According to r²SCAN+rVV10//rev-vdW-DF2, an adlayer of atomic Br on Si-terminated Mo3Si(110) (1.35 nm² cell) (remark: not checked against measurements; at best metastable in rev-vdW-DF2) has an average formation energy per adsorbate with respect to Br2 gas, 11.8 adsorbates/nm² of -0.94 eV.